Simulation summary

Calculations on CeHf2N4 (space group Cmcm) with r²SCAN+rVV10 yield a formation energy from the elements of -1.90 eV per atom.
With r2SCAN, we obtain for Sc3AuN (space group Imma, No. 74) a formation energy from the elements of -1.33 eV per atom.
With r²SCANh, we obtain for double perovskite Ba2MnWO6 (space group Fm-3m, No. 225) a formation energy from the elements of -2.81 eV per atom.
With r2SCAN, we obtain for Cu64F (space group F-43m, No. 216) (spin-unpolarized) a formation energy from the elements of 0.00 eV per atom.
Calculations on LaNi2B2 (space group C2/c, No. 15) with r2SCAN yield a formation energy from the elements of -0.48 eV per atom.
Calculations on Mg2CdTeO6 (space group R3, No. 146) with r2SCAN yield a formation energy from the elements of -2.00 eV per atom.
With r2SCAN, we obtain for Bi15AlZr16O56 (space group R-3m, No. 166) a formation energy from the elements of -2.60 eV per atom.
Calculations on ErWN2 (space group Pnma, No. 62) with r2SCAN yield a formation energy from the elements of -1.32 eV per atom.